Computed values

According to r²SCAN+rVV10, the reaction Si-H + NH3 → Si-NH2 + H2 of one molecule with one Si-H bond in amorphous SiCN:H dielectric whose H atomic fraction is 39% (represented by Si36N22C28H54) (at one 1.47 Å bond picked as typical, with the attacked Si bonded to 1 H and 3 N, and the leaving H to 1 Si) (remark: not checked against measurements; the glass is a bond-switching model) has an energy of the molecule beside the bond before it reacts (relative to the free gas and the empty glass) of -0.45 eV.